Simulation summary

* 3C-silicon carbide, Ni substituting for Si, M_tot = 2 μ_B at q = 0, M_tot = 3 μ_B at q = -1: DD-r2SCAN transition level above valence band (0/-1) 1.06 eV, transition level below conduction band (0/-1) 1.55 eV
* monoclinic hafnia [P21/c], Si substituting for O, 4e site, 3 Hf + 1 O neighbors, mean distance 2.19 Å: DD-RSH-CAM (remark: a charge may not be stable) transition level above valence band (-2/-3) 6.23 eV, transition level below conduction band (-2/-3) 0.55 eV, transition level above valence band (-3/-4) 6.35 eV, transition level below conduction band (-3/-4) 0.44 eV
* InGaZnO4 (IGZO) [P2/m], Si substituting for Ga next to an O interstitial, cation-ordered supercell, global-minimum configuration found per charge state: hybrid DFT (HSE06) (remark: the pair may not be bound; not checked against measurements) transition level above valence band (+2/+1) 0.40 eV, pressure coefficient of the transition level's height above the valence band (+2/+1) -35 meV/GPa, pressure coefficient of the transition level's depth below the conduction band (+2/+1) 58 meV/GPa
* bixbyite In2O3 [Ia-3], Re on In's site, on the 24d site with 6 O neighbours at a mean 2.19 Å: r2SCAN with HSE06 band edges (remark: a lower state may be missing; spin-orbit coupling matters here, and is left out; less sure for a partly filled d or f shell; an unsure finite-size correction; the host's gap may be too narrow) transition level above valence band (+4/+3) 0.76 eV, transition level below conduction band (+4/+3) 1.84 eV
* an adatom of Se on free-standing monolayer 2H-WS2: hybrid DFT (HSE06) (remark: depends on the cell's size; such values missed their lab check) transition level above valence band (+1/0) -0.27 eV, transition level below conduction band (+1/0) 2.63 eV, transition level relative to the vacuum level (+1/0) -6.39 eV
* C-type scandia, interstitial Cr: G0W0@r2SCAN + r2SCAN relaxation energies (remark: a lower state may be missing; less sure for a partly filled d or f shell; the host's gap may be too narrow; not converged with the cell's size; not checked against measurements) transition level above valence band (+1/0) 4.88 eV
* Ir on Mo's site in free-standing monolayer 2H-MoS2: rev-vdW-DF2 (remark: such values missed their lab check) transition level above valence band (+2/+1) -0.41 eV, transition level below conduction band (+2/+1) 2.14 eV, transition level relative to the vacuum level (+2/+1) -6.57 eV, transition level above valence band (+1/0) 0.76 eV, transition level below conduction band (+1/0) 0.97 eV, transition level relative to the vacuum level (+1/0) -5.40 eV
* baddeleyite (zirconium dioxide), interstitial Ag: DD-RSH-CAM (remark: a lower state may be missing; less sure for a partly filled d or f shell; this method missed its lab check) transition level above valence band (+3/+2) 1.74 eV, transition level below conduction band (+3/+2) 4.55 eV, transition level above valence band (+2/+1) 2.18 eV, transition level below conduction band (+2/+1) 4.11 eV, transition level above valence band (+1/-1) 5.38 eV, transition level below conduction band (+1/-1) 0.91 eV
* 2H-MoTe2 (monolayer, free-standing), defect: NH_Te: r2SCAN+rVV10 (remark: such values missed their lab check) transition level above valence band (0/-1) 1.37 eV, transition level below conduction band (0/-1) -0.20 eV, transition level relative to the vacuum level (0/-1) -3.70 eV
* InAl7N8 [Cm], Sb substituting for Al, ordered-alloy cell, site 2a, N coordination number 4, mean interatomic distance to these N atoms 1.91 Å: hybrid DFT (HSE06) (remark: the host's gap may be too narrow) transition level above valence band (0/-1) 4.43 eV, transition level below conduction band (0/-1) 0.12 eV
* LiNbO3-type lithium tantalate, Ru substituting for Ta: DD-RSH-CAM (remark: less sure for a partly filled d or f shell; a charge may not be stable) transition level above valence band (+2/+1) 1.85 eV, transition level below conduction band (+2/+1) 4.77 eV, transition level above valence band (+1/0) 1.94 eV, transition level below conduction band (+1/0) 4.68 eV
* adsorbed Al atom (Al_ad) on free-standing monolayer 1T-ZrS2: r2SCAN+rVV10 + SOC (remark: such values missed their lab check) transition level above valence band (+2/+1) 0.82 eV, transition level below conduction band (+2/+1) 0.67 eV, transition level relative to the vacuum level (+2/+1) -5.93 eV
* in-plane Se divacancy in free-standing puckered monolayer SnSe: rev-vdW-DF2 (remark: one charge is never the lowest in HSE06 (negative U); an unsure charge correction; such values missed their lab check) transition level above valence band (-1/-2) 0.90 eV, transition level below conduction band (-1/-2) 0.11 eV, transition level relative to the vacuum level (-1/-2) -3.63 eV
* diamond cubic silicon [Fd-3m], Cu on a lattice site: DD-RSH-CAM (remark: less sure for a partly filled d or f shell; a charge may not be stable; this method missed its lab check) transition level above valence band (-1/-2) 0.99 eV, transition level below conduction band (-1/-2) 0.10 eV [observed: Si (Fd-3m): defect level below the conduction band 0.16 eV (for Cu, double acceptor, substitutional)]
* β-silicon nitride [P63/m], Ge substituting for Si next to a N-site vacancy, N sublattice position coordinated by 3 Si atoms, mean separation 1.73 Å, total spin magnetization 0 μB (charge state +3), 1 μB (charge state +2): DD-r2SCAN (remark: one charge is never the lowest (negative U)) transition level above valence band (+3/+2) 1.04 eV, transition level below conduction band (+3/+2) 5.91 eV
* Ru adsorbed on free-standing single-layer 2H-WSe2: r2SCAN+rVV10 (remark: the same atoms are lower as another defect; such values missed their lab check) transition level above valence band (+1/0) 0.31 eV, transition level below conduction band (+1/0) 1.39 eV, transition level relative to the vacuum level (+1/0) -5.03 eV, transition level above valence band (0/-1) 1.55 eV, transition level below conduction band (0/-1) 0.15 eV, transition level relative to the vacuum level (0/-1) -3.79 eV
* 2H-aluminum nitride, Cl substituting for N, lowest formation energy configuration for each q: hybrid DFT (HSE06) (remark: not checked against measurements) transition level above valence band (+2/+1) 4.69 eV, pressure coefficient of the transition level's height above the valence band (+2/+1) 13 meV/GPa, pressure coefficient of the transition level's depth below the conduction band (+2/+1) 30 meV/GPa
* HfZrO4 (HZO) [Cmmm], Ta substituting for Zr: G0W0@r2SCAN + r2SCAN relaxation energies (remark: spin-orbit coupling matters here, and is left out; less sure for a partly filled d or f shell; the host's gap may be too narrow; a doubtful quasiparticle; not converged with the cell's size; not checked against measurements) transition level above valence band (+1/0) 4.85 eV
* zinc-blende GeSi, Ce substituting for Si: hybrid DFT (HSE06) (remark: less sure for a partly filled d or f shell; not converged with the cell's size; not checked against measurements) transition level above valence band (+1/-1) 0.53 eV, transition level below conduction band (+1/-1) 0.56 eV
* zinc-blende cadmium sulphide [F-43m], interstitial B: hybrid DFT (HSE06) (remark: a lower state may be missing; this method missed its lab check) transition level above valence band (+3/+1) 1.58 eV, transition level below conduction band (+3/+1) 0.52 eV
* anatase TiO2 [I41/amd], Mn on Ti's site: hybrid DFT (HSE06) (remark: less sure for a partly filled d or f shell; a charge may not be stable; the host's gap is unsure; this method missed its lab check) transition level above valence band (+3/+2) 0.42 eV, transition level below conduction band (+3/+2) 3.26 eV, transition level above valence band (+2/+1) 0.48 eV, transition level below conduction band (+2/+1) 3.20 eV
* GeSi3 [P-4m2], Bi on Ge's site, an ordered alloy: DD-RSH-CAM (remark: spin-orbit coupling matters here, and is left out; a less sure level; may be too deep; this method missed its lab check) transition level above valence band (+1/0) 0.69 eV, transition level below conduction band (+1/0) 0.20 eV
* Re_Mo + H adatom pair in a suspended 2H-MoSe2 monolayer: r2SCAN+rVV10 (remark: the same atoms are lower as another defect; such values missed their lab check) transition level above valence band (+2/+1) -0.07 eV, transition level below conduction band (+2/+1) 1.64 eV, transition level relative to the vacuum level (+2/+1) -5.65 eV, transition level above valence band (+1/0) 0.38 eV, transition level below conduction band (+1/0) 1.19 eV, transition level relative to the vacuum level (+1/0) -5.20 eV
* sapphire (aluminum oxide), interstitial Rh, total spin moment of 0 μB in the +3 charge state and 1 μB in the +2 charge state, with a metastable structure in the +2 charge state: DD-r2SCAN transition level above valence band (+3/+2) 4.53 eV, transition level below conduction band (+3/+2) 5.62 eV
* wurtzite gallium(III) nitride [P63mc], Tc substituting for Ga, M_tot = 1 μ_B at q = +1, M_tot = 0 μ_B at q = 0: hybrid DFT (HSE06) transition level above valence band (+1/0) 2.37 eV, transition level below conduction band (+1/0) 0.85 eV
* rhombohedral yttrium oxyfluoride [R-3m], interstitial N: hybrid DFT (HSE06) (remark: a lower state may be missing; the carriers may be the host's own; a charge may not be stable; the host's gap may be too narrow; this method missed its lab check) transition level above valence band (+3/+2) 1.02 eV, transition level below conduction band (+3/+2) 5.61 eV
* substitutional P on the B site (P_B) in freestanding monolayer h-BN: r2SCAN+rVV10 (remark: such values missed their lab check) transition level above valence band (+1/0) 0.09 eV, transition level relative to the vacuum level (+1/0) -5.95 eV
* O_i in a-In-Ga-O (In:Ga = 1:2), where the defect of charge 0 is a peroxide species, first O coordinated to Ga at 1.95 Å and In at 2.18 Å, second to In at 2.14 and 2.15 Å: DFT (r2SCAN) (remark: a learned potential made the glass; not checked against measurements, and a related check on crystals missed; one site in one model; includes a lasting rearrangement of the glass) transition level above valence band (0/-2) 1.13 eV
* α-quartz SiO2 [P3221], As on O's site, net spin 1 μB at charge 0 and 0 μB at charge -1: hybrid DFT (HSE06) (remark: a lower state was found) transition level above valence band (0/-1) 5.15 eV, transition level below conduction band (0/-1) 2.67 eV
* tetragonal PbTiO3 [P4mm], P on Ti's site: hybrid DFT (HSE06) (remark: the host's gap is unsure; this method missed its lab check) transition level above valence band (+1/0) 2.69 eV, transition level below conduction band (+1/0) 0.45 eV, transition level above valence band (0/-1) 3.01 eV, transition level below conduction band (0/-1) 0.14 eV
* luzonite Ga3AlAs4 [P-43m], Zn on Al's site, an ordered alloy: HSE06 + a hydrogenic model with r2SCAN's band mass (remark: not checked against measurements) transition level above valence band (0/-1) 0.04 eV, transition level below conduction band (0/-1) 1.63 eV
* zinc-blende gallium(III) arsenide [F-43m], Hf substituting for Ga, M_tot = 0 μ_B at q = +1, M_tot = 1 μ_B at q = 0: DD-r2SCAN transition level above valence band (+1/0) 1.28 eV, transition level below conduction band (+1/0) 0.07 eV